scalar-relativistic PBE0 gives a free pair of neutral chlorine and tantalum atoms (lowest-energy spin-unrestricted solution found) (remark: unlike r2SCAN's) an excess of α over β electrons at an interatomic distance of 1.8 Å of 2 and an excess of α over β electrons at an interatomic distance of 2 Å of 2. RPBE//rev-vdW-DF2 gives the reaction Al(CH3CH(CH2)CH3)3Cl* + TiCl3* → Al(CH3CH(CH2)CH3)2Cl* + Ti(CH3CH(CH2)CH3)Cl3* on Al-terminated γ-TiAl(110) (remark: may include the slab's own magnetism) a barrier height from the separately adsorbed reactants of 0.81 eV. r2SCAN+rVV10 predicts that Al adatom on a free-standing 1T-HfS$_2$ monolayer with a nearest-neighbour S divacancy across the layer, one vacancy in the top and one in the bottom face (transition state for permeation through the layer) has an absolute out-of-plane displacement from the sheet mid-plane of 0.00 Å, an electrons lost by Al according to Bader charge analysis of 0.38 e, a d$_{min}$(Al–Hf) of 2.61 Å and a distortion energy of the sheet of 1.67 eV. HSE06 on r2SCAN geometries gives an O atom (bonded to 1 Ga and 2 Zn; 3.79 Å from the defect) at interstitial H (charge +1; as a hydroxyl; nearest metals Ga at 2.4 Å, Zn at 2.5 Å, Zn at 2.7 Å, Zn at 2.7 Å and Zn at 3.2 Å) in amorphous InGaZnO4 of low density (4.75 g/cm³) (remark: such values missed their lab check; a learned potential made the glass) a ¹⁷O quadrupole coupling constant (C_Q) of 5.75 MHz. LC-ωPBE-D3(BJ)/SMD//B3LYP-D4 predicts that Si–Si bond scission by HF$_2$⁻ in water for the silicon model cluster SiH$_2$(SiH$_3$)–SiH$_3$ (associative pathway, 3 additional explicit waters, etchant concentration 1 mol/L) (remark: this method missed its lab check) has a G(product complex) − G(separated reactants) at 25 °C of -45.9 kJ mol⁻¹. ωB97X-D3(BJ) predicts that gaseous HfEt(NMe2)⁻ (doublet, anion of: (dimethylamido)(ethyl)hafnium) (remark: more diffuse functions might bind the anion more) has a net Hirshfeld charge on the Hf atom of -0.20 e, a Hirshfeld charge of the ethyl ligand of -0.42 e, a partial charge of the N(CH₃)₂ ligand by Hirshfeld partitioning of -0.38 e, a Hirshfeld spin population on the Hf atom of 0.96, a Hirshfeld spin population on the ethyl ligand of 0.02 and a Hirshfeld spin population on the dimethylamido ligand of 0.02. r2SCAN meta-GGA predicts that Si at the coincidence interface of Cu(111) with Ta-terminated WC-type TaN(0001) (one solute atom per 0.66 nm², matched at 4:3 surface cells, rotated by 30°, TaN strained by -0.6% and -0.6%) (remark: this method missed its lab check; an idealized interface, with no sites tried inside the TaN; the host has moments that may be an artifact; the conductor would break within itself first) has an effect of solute on work of separation, per solute atom, Rice-Wang (positive = cohesion-enhancing, negative = embrittling), Cu-side fracture surface carrying the solute of 0.13 eV and a work of separation with solute minus that without, per area (solute on the Cu side of the fracture) of 0.03 J m-2. HSE06-D3(BJ)//r2SCAN+rVV10 predicts that the reaction Hf* + 4 F* + CH3OH(g) → Hf vacancy + HfF3(OCH3)(g) + HF(g) at a top Hf atom (originally bonded to 6 F) on glassy HfF$_4$ (1.39 nm² supercell) (remark: r2SCAN+rVV10 missed its lab check on which materials etch; one site of one small amorphous model) has an overall reaction energy per atom removed of 3.04 eV. rev-vdW-DF2 gives an adlayer of vtms on Cu(111) (1.41 nm² cell, vtms: vinyltrimethylsilane, SiC5H12) (remark: not checked against measurements; at best metastable in rev-vdW-DF2) an average adsorption energy per adsorbate at a coverage of 2.8 nm⁻² (negative if bound) of -0.55 eV. transition-state theory on HSE06-D3(BJ)//r2SCAN+rVV10 predicts that the reaction Ru(EtCp)2 → C14H17Ru* + H* (by C-H scission, and then H2O leaves to the gas, taking the surface's OH with it; Ru(EtCp)2 = bis(ethylcyclopentadienyl)ruthenium) on wurtzite-type CoO(0001) surface with a bridging OH coverage of 5.7 nm⁻² (model of the native oxide of Co) (1.40 nm² slab cell, gas phase at 10 Pa) (remark: not checked against measurements; other bonds change too) has an Arrhenius activation energy for desorption of the gaseous product at 250 °C of 1.35 eV and a log10(k$_{des}$/s⁻¹) of the gaseous product at 250 °C of 4.4. r2SCAN+rVV10 predicts that MoCl5 adsorbed on a full inhibitor layer of bis(dimethylamino)dimethylsilane (bound by SiMe2(NMe2)2 + H* → SiC4H12N* + C2H7N; 1.8 per nm²) on non-crystalline Al$_2$O$_3$ with 7.2 surface OH groups per square nanometer (surface cell area 1.11 nm²) (remark: not checked against measurements; it binds more strongly between the inhibitors; one patch of a glass that a learned potential made; the slab has a lower form) has a molecular adsorption energy (negative if bound) of -0.68 eV. r2SCAN meta-GGA gives w-Al$_{0.75}$Sc$_{0.25}$N:Ga with Ga at 25% of cation sites (zero stress, one Al$_{24}$Sc$_{12}$Ga$_{12}$N$_{48}$ SQS supercell, best unconstrained minimum-energy path found for switching 48 f.u.) (remark: not checked against measurements) a polarisation switching barrier of 80.6 meV per formula unit. r2SCAN-D4/SMD//B3LYP-D4 with 12 explicit outer waters predicts that the reaction [Pb(H$_2$O)$_6$]²⁺ + C$_2$H$_2$N$_3$⁻ ⇌ [Pb(C$_2$H$_2$N$_3$)(H$_2$O)$_4$]⁺ + 2 H$_2$O in aqueous solution (ligand, in any protonation state: 1,2,4-triazole) (remark: the same calculation in ωB97M-V/SMD missed its lab check; the method's mean absolute error on like measurements is 1.9 log units) has a log10 K$_{assoc}$ at T = 25 °C of 3.2. RPBE//rev-vdW-DF2 predicts that the reaction 2 RhAl(s) + [RhCl3]2(g) → 2 AlCl3(s) + 4 Rh(s) (remark: this method missed its lab check, putting depositions too far uphill) has a reaction energy from total electronic energies of -4.90 eV, a ΔG at 200 °C with each gas at 1 bar of -3.49 eV, a ΔG at 300 °C with each gas at 1 bar of -3.21 eV and a ΔG at 400 °C with each gas at 1 bar of -2.94 eV. r2SCAN+rVV10 gives the reaction C6H15OSi* + H* → C6H16OSi at a full inhibitor layer of butyl(dimethylamino)dimethylsilane (bound by SiMe2(nBu)(NMe2) + H* → SiC6H15* + C2H7N; 2.5 per nm²) on non-crystalline HfO$_2$ with 6.7 surface OH groups per square nanometer (surface cell area 1.19 nm²) (remark: crowded by its periodic images; one patch of a glass that a learned potential made) a q$_B$(reacting Hf, TS) from Bader charge analysis of 2.71 e and a q$_B$(reacting H, TS) from Bader charge analysis of 0.62 e. RPBE predicts that WSi$_2$ (C11b), (112)[1$\bar{1}$0] symmetric tilt GB, Sb on Si site (1 solute atom per 0.82 nm²) (remark: not checked against measurements) has a free-surface minus interface segregation energy per solute atom (Rice-Wang, negative = embrittling), with the most stable site on either fracture surface of -1.92 eV. transition-state theory on rev-vdW-DF2//r2SCAN+rVV10 gives the reaction Sn (adatom) + Ga (top layer) → Sn (top layer) + Ga (adatom) (an adatom's exchange into the top layer) on clean (110) face of GaSb (1.58 nm² supercell) (remark: not checked against measurements) a common logarithm of the reaction rate constant over the barrier (s⁻¹) at T = 400 °C of 6.4, a common logarithm of the reaction rate constant over the barrier (s⁻¹) at T = 550 °C of 7.6 and a common logarithm of the reaction rate constant over the barrier (s⁻¹) at T = 700 °C of 8.4. LAK on r2SCAN geometries gives a Zn atom (bonded to 4 O; 3.97 Å from the defect) at interstitial H (charge +1; as a hydroxyl; nearest metals Zn at 2.5 Å, Zn at 2.5 Å, Zn at 2.6 Å, Zn at 2.7 Å and Ga at 3.2 Å) in amorphous phase of In-Ga-Zn-O with 1:1:4 cation stoichiometry (remark: such values missed their lab check; a learned potential made the glass) a zinc-67 quadrupolar coupling C_Q of -19.8 MHz. RPBE ΔSCF on r2SCAN+rVV10 geometries gives a C atom (bonded to O and Ru, and to 3 Ru of the surface; one of 2 alike) of intact adsorbed RuCpEt(CO)2 on pristine ruthenium (0001) substrate (coverage 0.99 × 10¹⁴ cm⁻²) (remark: not checked against measurements; at best metastable, as a reacted form is lower) a core-level C 1s binding-energy shift (relative to C bonded to O and Ru in gaseous RuCpEt(CO)2, after adding the adsorbate-free surface's work function) of -2.19 eV. r2SCAN + a Boltzmann size-effect model predicts that lanthanum osmium silicide (LaOs$_2$Si$_2$) (I4/mmm) ((001) surface orientation, [100] transport direction, no grain boundaries, purely diffuse surface scattering) (remark: not checked against measurements; its bulk resistivity comes from a calculation that missed its lab check) has a 295 K resistivity of a square nanowire, 5 nm × 5 nm cross-section of 79.6 uOhm cm, a 295 K resistivity of a square nanowire, 10 nm × 10 nm cross-section of 52.6 uOhm cm and a 295 K resistivity of a square nanowire, 20 nm × 20 nm cross-section of 38.9 uOhm cm. r2SCAN+rVV10 predicts that one Pd atom on free-standing monolayer 1H-WSe2 with one W vacancy (where it lands from above) (remark: this method missed its lab check) has a vertical displacement from the sheet midplane, upward positive of 0.18 Å. LAK on r2SCAN geometries predicts that an O atom (bonded to 1 In and 2 Zn; 2.42 Å from the defect) at an O vacancy holding one H (charge -1; as H on metal; the missing O was bonded to 2 In and 2 Zn; nearest metals Zn at 1.6 Å, In at 1.9 Å, Zn at 2.3 Å, In at 2.8 Å and Zn at 3.5 Å) in amorphous phase of In-Ga-Zn-O with 1:1:2 cation stoichiometry (remark: such values missed their lab check; a learned potential made the glass; metals trap two of the electrons, and in HSE06 such forms are almost never as stable as charge +1) has a ¹⁷O quadrupole coupling constant (C_Q) of 3.57 MHz. ωB97M-V//ωB97X-D3(BJ) gives the gas-phase dissociative ionization e⁻ + B(O)Me → BMe + O⁺ + 2 e⁻ (remark: not checked against measurements; unsure, as CCSD(T) disagrees) a 0 K thermochemical threshold energy of 23.01 eV. RPBE on rescaled r2SCAN geometries predicts that a free-standing 1.34 nm thick (010) film of NiSi (Pnma) (8 atomic layers, 300 K, current along [100]) (remark: not checked against measurements) has a G$_{ball}$/W of 10.3 G₀/nm, a G$_{ballistic}$/A of 0.587 ×10¹⁵ S/m², a ballistic conductance per unit area relative to bulk of 0.920 and a bulk-normalized conductivity (CRTA, same τ as bulk) of 0.634. PBE0-D3(BJ) predicts that the gas-phase reaction BMe2(nPr) → BHMe2 + propene (remark: not checked against measurements) has a reaction enthalpy at 298 K of 138.1 kJ mol⁻¹ and a ΔS(298 K, 1 bar) for the reaction of 165 J/(mol K). RPBE on r2SCAN+rVV10 geometries predicts that single Cu atom on free-standing monolayer 1H-WSe$_2$ with a single W vacancy (remark: the same calculation in r2SCAN+rVV10 missed its lab check) has a binding energy at the global-minimum site with respect to the free atom, positive if bound of 3.62 eV, a saddle-point energy for permeation relative to the free atom of -3.48 eV, an energy of the most strongly bound site measured from the adatom state on the pristine sheet of -3.17 eV and a ΔE$_{TS}$ for passing through the sheet (ref. adatom on pristine sheet) of -3.03 eV. PBE0-D3(BJ)//ωB97X-D3(BJ) predicts that the gas-phase dissociation AsPhCl2 → AsCl2 + Ph (remark: not checked against measurements) has a D_0 of 3.02 eV. r2SCAN meta-GGA gives the coincidence interface of B20 CoSi(001) with N-terminated TiN(111) (6:15 surface unit cells, twist angle 0°, in-plane strain in TiN of 1.5% and -2.4%) (remark: this method missed its lab check; an idealized interface; the interface was relaxed in a higher electronic state; its electronic or magnetic state is unsure) a work of adhesion, W$_{ad}$ of 1.67 J m-2 and a W$_{sep}$, each face keeping its interfacial atoms of 1.67 J m-2. PBEsol on HSE06 geometries gives interstitial N in wurtzite GaN (P6$_3$mc) (charge +1, spin 1, about Cs symmetry, nucleus: Ga with 4 N at 1.92 to 1.95 Å, 4.58 Å from the atom with the most spin, mean of 2 alike) a C$_Q$(⁶⁹Ga) of -6.54 MHz and a ∫(ρ↑ − ρ↓) dV over the atom's Voronoi cell of 0.004 electrons. harmonic transition-state theory on RPBE//rev-vdW-DF2 gives the formation of MoI$_3$* and N* from MoNI$_3$* on the Mo/N-terminated β-Mo$_2$N(001) slab (remark: the program warned about an electronic state; the barrier may be far too high, as the path may not begin at the reactant's lowest pose; only an estimate, as no saddle converged) a log10(k$_1$/s⁻¹), forward step, T = 200 °C of 1.1, a log10(k$_1$/s⁻¹), forward step, T = 300 °C of 3.1 and a log10(k$_1$/s⁻¹), forward step, T = 400 °C of 4.6. transition-state theory on r2SCAN+rVV10 gives the reaction OH* + BuPO3H2 → O2P(OH)Bu* + H2O (BuPO3H2 = butylphosphonic acid) on amorphous SiO2 with 4.1 OH per nm² (1.45 nm² cell, gas at 10 Pa) (remark: not checked against measurements; one patch of a glass that a learned potential made; the slab has a lower form) an Arrhenius activation energy for desorption of the gaseous product at 250 °C of 0.36 eV, a log10 of the pre-exponential factor for product desorption in s⁻¹ at 250 °C of 15.6 and a log10(k$_{des}$/s⁻¹) of the gaseous product at 250 °C of 12.2. RPBE//r2SCAN+rVV10 predicts that the reaction Ni* + 2 Hhfac(g) → Ni(hfac)2(g) + H2(g) at the added Ni atom (originally bonded to 3 Ni) on Ni(111) (one adatom) (1.30 nm² supercell) (remark: not checked against measurements; a structure isn't fully relaxed; another spin state is close in energy) has an overall reaction energy per atom removed of -0.54 eV.